Calculated properties

formula & space group & case & functional & remark & common logarithm of the equilibrium O-to-host atom ratio in solid solution at 100 °C & common logarithm of the equilibrium O-to-host atom ratio in solid solution at 400 °C & common logarithm of the equilibrium O-to-host atom ratio in solid solution at 800 °C \\
\hline
trigonal W2C & P-31m, trigonal & oxygen in an interstitial position (O_i), under 1 bar each of H2O and H2, if no compound forms & PBEsol on rescaled r²SCAN geometries & not checked against measurements & -31.6 & -18.6 & -12.4 \\